DFT results

According to r²SCAN, Cs$_{2}$O$_{12}$PuU$_{3}$ in R$\bar{3}$m, no. 166 has an electron density of states mass of 11 m_e, an effective density of conduction states at 300 K of 8.5e+20 per cm³, a distance to the next conduction band of its spin of 0.02 eV, a distance to the conduction bottom of the other spin of 0.02 eV, a hole density of states mass of 14 m_e and an effective density of valence states at 300 K of 1.4e+21 per cm³. According to r²SCAN, GaO$_{8}$RuSr$_{4}$ in Cmmm, no. 65 has an electron density of states mass of 5.8 m_e, an effective density of conduction states at 300 K of 3.5e+20 per cm³, a distance to the next conduction band of its spin of 0.00 eV, a hole mass of 4.6 m_e, a hole density of states mass of 7.8 m_e and an effective density of valence states at 300 K of 5.5e+20 per cm³. According to r²SCAN, CsPm(SO4)2 in P-3 has an electron density of states mass of 3.0 m_e, an effective density of conduction states at 300 K of 1.3e+20 per cm³, a distance to the next conduction band of 0.16 eV, a hole mass of 8.5 m_e, a hole density of states mass of 15 m_e and an effective density of valence states at 300 K of 1.4e+21 per cm³. At the r²SCAN+U level, NaSr3FeO6 in R-3c shows an electron density of states mass of 11 m_e, an effective density of conduction states at 300 K of 9.2e+20 per cm³, a distance to the next conduction band of its spin of 0.00 eV, a hole mass of 3.6 m_e, a hole density of states mass of 7.2 m_e and an effective density of valence states at 300 K of 4.8e+20 per cm³. According to r²SCAN, IrO$_{4}$Rb in C2/c, no. 15 has an electron density of states mass of 15 m_e, an effective density of conduction states at 300 K of 1.5e+21 per cm³, a distance to the next conduction band of 0.00 eV, a hole mass of 2.2 m_e, a hole density of states mass of 10 m_e and an effective density of valence states at 300 K of 8.2e+20 per cm³. According to r²SCAN, CsHO$_{7}$Si$_{3}$ in P2$_{1}$2$_{1}$2$_{1}$, no. 19 has an electron density of states mass of 0.49 m_e, an effective density of conduction states at 300 K of 8.6e+18 per cm³, a distance to the next conduction band of 0.68 eV, a hole mass of 23 m_e, a hole density of states mass of 25 m_e and an effective density of valence states at 300 K of 3.1e+21 per cm³. At the r²SCAN+rVV10 level, C$_{28}$H$_{32}$CdN$_{2}$O$_{4}$P$_{2}$S$_{4}$ in P$\bar{1}$, no. 2 shows an electron density of states mass of 13 m_e, an effective density of conduction states at 300 K of 1.2e+21 per cm³, a distance to the next conduction band of 0.90 eV, a hole mass of 25 m_e, a hole density of states mass of 9.4 m_e and an effective density of valence states at 300 K of 7.2e+20 per cm³. According to r²SCAN+rVV10, PdPmSb in F$\bar{4}$3m, no. 216 has an electron density of states mass of 2.2 m_e, an effective density of conduction states at 300 K of 8.3e+19 per cm³, a distance to the next conduction band of 1.94 eV, a hole mass of 0.23 m_e, a hole density of states mass of 0.66 m_e and an effective density of valence states at 300 K of 1.3e+19 per cm³. At the r²SCAN+rVV10 level, La3BiS6 in Cmc21 shows an electron density of states mass of 1.8 m_e, an effective density of conduction states at 300 K of 6.1e+19 per cm³, a distance to the next conduction band of 0.43 eV, a hole mass of 3.3 m_e, a hole density of states mass of 5.4 m_e and an effective density of valence states at 300 K of 3.1e+20 per cm³. At the r²SCAN+rVV10 level, Cl$_{6}$Cs$_{2}$NaTb in Fm$\bar{3}$m, no. 225 shows an electron density of states mass of 3.6 m_e, an effective density of conduction states at 300 K of 1.7e+20 per cm³, a distance to the next conduction band of 0.00 eV, a hole mass of 2.4 m_e, a hole density of states mass of 8.9 m_e and an effective density of valence states at 300 K of 6.7e+20 per cm³. At the r²SCAN+U level, Cr$_{4}$F$_{11}$O in P2, no. 3 shows an electron density of states mass of 4.0 m_e, an effective density of conduction states at 300 K of 2e+20 per cm³, a distance to the next conduction band of its spin of 1.42 eV, a distance to the conduction bottom of the other spin of 2.33 eV, a hole mass of 13 m_e and a hole density of states mass of 15 m_e. At the r²SCAN+U level, Fe$_{3}$Mn$_{2}$O$_{24}$P$_{6}$W in R3, no. 146 shows an electron density of states mass of 13 m_e, an effective density of conduction states at 300 K of 1.2e+21 per cm³, a distance to the next conduction band of its spin of 0.00 eV, a distance to the conduction bottom of the other spin of 0.21 eV, a hole density of states mass of 16 m_e and an effective density of valence states at 300 K of 1.5e+21 per cm³. At the r²SCAN level, Cr$_{2}$NaO$_{8}$Tl$_{3}$ in P$\bar{3}$m1, no. 164 shows an electron density of states mass of 3.2 m_e, an effective density of conduction states at 300 K of 1.4e+20 per cm³, a distance to the next conduction band of 0.00 eV, a hole mass of 1.4 m_e, a hole density of states mass of 2.0 m_e and an effective density of valence states at 300 K of 7.2e+19 per cm³. At the r²SCAN+rVV10 level, S in C2 shows an electron density of states mass of 2.9 m_e, an effective density of conduction states at 300 K of 1.2e+20 per cm³, a distance to the next conduction band of 0.00 eV, a hole mass of 1.7 m_e, a hole density of states mass of 3.6 m_e and an effective density of valence states at 300 K of 1.7e+20 per cm³. At the r²SCAN+U level, CoLa$_{2}$O$_{6}$Ti in P2$_{1}$/c, no. 14 shows an electron density of states mass of 12 m_e, an effective density of conduction states at 300 K of 1e+21 per cm³, a distance to the next conduction band of its spin of 0.00 eV, a hole mass of 7.6 m_e, a hole density of states mass of 11 m_e and an effective density of valence states at 300 K of 9.5e+20 per cm³. According to r²SCAN+rVV10, Cl$_{6}$LiRbTh in P$\bar{3}$1c, no. 163 has an electron density of states mass of 39 m_e, an effective density of conduction states at 300 K of 6.1e+21 per cm³, a distance to the next conduction band of 0.00 eV, a hole mass of 25 m_e, a hole density of states mass of 21 m_e and an effective density of valence states at 300 K of 2.4e+21 per cm³. According to r²SCAN, SrSnO$_{3}$ (strontium tin oxide) in Cmcm, no. 63 has an electron density of states mass of 0.34 m_e, an effective density of conduction states at 300 K of 5e+18 per cm³, a distance to the next conduction band of 2.30 eV, a hole mass of 4.0 m_e, a hole density of states mass of 14 m_e and an effective density of valence states at 300 K of 1.2e+21 per cm³. At the r²SCAN level, O$_{4}$RuSb in I4$_{1}$md, no. 109 shows an electron density of states mass of 0.66 m_e, an effective density of conduction states at 300 K of 1.4e+19 per cm³, a distance to the next conduction band of its spin of 0.35 eV, a hole mass of 2.8 m_e, a hole density of states mass of 6.5 m_e and an effective density of valence states at 300 K of 4.2e+20 per cm³. At the r²SCAN level, F$_{6}$HgMgSr in P$\bar{3}$1c, no. 163 shows an electron density of states mass of 0.74 m_e, an effective density of conduction states at 300 K of 1.6e+19 per cm³, a distance to the next conduction band of 0.60 eV, a hole mass of 19 m_e, a hole density of states mass of 19 m_e and an effective density of valence states at 300 K of 2.1e+21 per cm³. At the r²SCAN+rVV10 level, C13H10CdFNO5 in P-1 shows an electron density of states mass of 9.0 m_e, an effective density of conduction states at 300 K of 6.8e+20 per cm³, a distance to the next conduction band of 0.06 eV, a hole mass of 43 m_e, a hole density of states mass of 14 m_e and an effective density of valence states at 300 K of 1.3e+21 per cm³. According to r²SCAN+rVV10, RbCuInBr6 in P1 has an electron density of states mass of 10 m_e, an effective density of conduction states at 300 K of 8.4e+20 per cm³, a distance to the next conduction band of its spin of 1.65 eV, a hole mass of 10 m_e, a hole density of states mass of 7.1 m_e and an effective density of valence states at 300 K of 4.7e+20 per cm³. At the r²SCAN level, BaF$_{6}$InLi in P$\bar{3}$1c, no. 163 shows an electron density of states mass of 0.62 m_e, an effective density of conduction states at 300 K of 1.2e+19 per cm³, a distance to the next conduction band of 0.77 eV, a hole mass of 11 m_e, a hole density of states mass of 23 m_e and an effective density of valence states at 300 K of 2.7e+21 per cm³. According to r²SCAN, LiN$_{3}$Ti$_{2}$ in Immm, no. 71 has an electron density of states mass of 0.56 m_e, an effective density of conduction states at 300 K of 1.1e+19 per cm³, a distance to the next conduction band of 0.87 eV, a hole mass of 0.31 m_e, a hole density of states mass of 0.40 m_e and an effective density of valence states at 300 K of 6.4e+18 per cm³. According to r²SCAN+U, Ca3Mn2O7 in Cmcm has an electron density of states mass of 1.5 m_e, an effective density of conduction states at 300 K of 4.8e+19 per cm³, a distance to the next conduction band of its spin of 0.00 eV, a hole mass of 4.7 m_e, a hole density of states mass of 7.0 m_e and an effective density of valence states at 300 K of 4.6e+20 per cm³.